When TiAsS4 in P2/m is calculated with r²SCAN+rVV10, the stiffness coefficient c46 is -2.6 GPa. When Ta3Cu in Cmmm, orthorhombic is calculated with r2SCAN, the absorption cross section per particle volume (C_abs/V) for a small sphere immersed in water, 400 to 700 nm is 17 μm²/μm³ and the absorption cross section per particle volume (C_abs/V) for a small sphere immersed in water, 700 to 1350 nm is 3.1 μm²/μm³. When MgAu2Zn in Fm-3m, cubic is calculated with r2SCAN, the n(Au 5d) per atom summed over filled states is 9.8, the occupied Au 5d band center relative to the Fermi level is -5.09 eV, the n(Zn 3d) per atom summed over filled states is 10 and the occupied Zn 3d band center relative to the Fermi level is -7.79 eV. We ran r2SCAN on Li2GeMoN4 in I-4, tetragonal and found that its volume per atom is 11.8 A^3/atom. When Na2RhP2 in P4/mbm, tetragonal is calculated with r2SCAN, the average Bader charge of Na is 0.81 e, the average Bader charge of Rh is -0.41 e and the average Bader charge of P is -0.60 e. We ran r2SCAN on La4Ni3Au in Pmm2, orthorhombic and found that its bulk modulus B is 62 GPa. When CoNb2O6 in C2/m, monoclinic is calculated with r²SCAN+U, the n(Co 3d) per atom summed over filled states is 7.1, the band center ε_3d − E_VBM of occupied Co states is -2.47 eV, the n(Nb 4d) per atom summed over filled states is 2.5, the band center ε_4d − E_VBM of occupied Nb states is -4.62 eV, the n(O 2p) per atom summed over filled states is 4.9 and the band center ε_2p − E_VBM of occupied O states is -3.35 eV. When LaPdCrO6 in P-31c, trigonal is calculated with r2SCAN, the B/G is 3.13, the longitudinal elastic wave velocity (vl) is 6.13 km/s, the S-wave velocity VS is 2.90 km/s, the average sound velocity is 3.27 km/s, the Debye characteristic temperature is 416 K and the κL,min is 1.2 W/m·K.